Simulation summary

rhombohedral Ag4Ni3Ir [R3m] was studied in r²SCAN, where its calculated energy band gap equals 0.0 eV.
Within GGA-PBEsol, tetragonal CdRuBa2N [P4/mmm] (in the Ba2RuZnN lattice) is found to have a bulk modulus of 71 GPa.
Within LDA, hexagonal Fe3SiTe2 [P63/mmc] (remark: doubtful: it includes the strain energy of another functional's geometry) is found to have a ΔHf of -0.2 eV/atom.
Within WC, rhombohedral InB2Al4N7 [R3m] is found to have a calculated direct band gap of 1.226 eV.
rhombohedral LaYO3 (lanthanum yttrium oxide) [R-3] was studied in HSE, where its calculated energy band gap equals 5.5 eV.
trigonal ZrAl2MgO6 [P-3m1] was studied in HSE, where its calculated energy band gap equals 3.2 eV.
PbSrSTe [R3m] was studied in GGA-PBEsol, where its harmonic average of the effective mass of holes over crystal directions equals 0.447 m₀, its arithmetic mean of the Voigt and Reuss shear moduli equals 24.80 GPa, its Young's modulus E in the Hill approximation equals 62.98 GPa, its elastic stiffness coefficient c11 equals 76.02 GPa and its elastic stiffness coefficient c12 equals 25.94 GPa.
Within GGA-PBEsol, hexagonal Ni7Hf [P-6m2] is found to have a volume per atom of 11 Å³/atom.
tetragonal Sc2Pr2PbO7 [I4/mmm] (pressurized to 4 GPa) was studied in GGA-PBEsol, where its lattice parameter a equals 3.971 Å, its unit cell dimension c equals 20.38 Å, its density equals 7.138 g/cm3, its average distance from each atom to its closest neighbor equals 2.124 Å, its min. Pb–1NN distance equals 2.808 Å and its d_max from Pb to its first coordination shell equals 3.033 Å.
Within LDA, SnV2S5Te [P3m1] (+1.5% biaxial strain in the (0001) plane) is found to have a net magnetization of 0.1 μB per atom.
Within GAM, PdCoPt4 [Pmmm] is found to have a near-Fermi-level density of states (DOS, window half-width ≈ 0.2 eV) of 1.213 states/eV per atom, a spin polarisation near the Fermi level of -57.61 % and a maximum site-projected spin moment of 2.204 Bohr magnetons.
Within GAM, monoclinic PdCuFe2Te8 [C2/m] is found to have a near-Fermi-level density of states (DOS, window half-width ≈ 0.4 eV) of 0.748 states/eV per atom, a spin polarisation near the Fermi level of -33.97 % and a maximum site-projected spin moment of 1.470 Bohr magnetons.